First-principles data

Calculations on a top Hf atom (originally bonded to 6 O) carrying 2 CF3COO (the surface has 2 H on its O atoms) on HfO2(-111) (monoclinic phase, bare surface) (1.31 nm² cell) with r2SCAN+rVV10 (remark: a state may be metastable) yield a Bader charge of the Hf atom of 2.75 e, a total Bader charge of the ligands of -1.56 e, an outward displacement of the Hf atom of -0.02 Å, a length of the Hf atom's shortest bond to the surface of 2.04 Å and a number of the Hf atom's remaining bonds to the surface of 5.
With r2SCAN+rVV10, we obtain for a top Hf atom (originally bonded to 4 O and 3 Cl) carrying 3 OCH3 (the surface has 3 Cl fewer) on chlorinated monoclinic HfO2(-111), with 9.2 Cl per nm² (1.31 nm² cell) (remark: includes the strain of a crowded layer) a Bader charge of the Hf atom of 2.60 e, a total Bader charge of the ligands of -1.95 e, an outward displacement of the Hf atom of 2.62 Å, a length of the Hf atom's shortest bond to the surface of 2.21 Å and a number of the Hf atom's remaining bonds to the surface of 1.